Computed values

tetragonal Ho3PON4 (space group I4/mcm, No. 140), H_{i} by r2SCAN, against HSE06's band edges (remark: 4f levels left out) => donor ionisation energy (EC − ED) 0.11 eV, min(ET − EV, EC − ET) for the deepest defect level 0.11 eV, acceptor level above the VBM 2.62 eV